* Fe2TeSeS2 in Pm, 2 + 2 superlattice: DFT-PBEsol mean bond length at the Te site for 4-fold coordination 2.470 angstrom, mean bond length at the Se site for 4-fold coordination 2.395 angstrom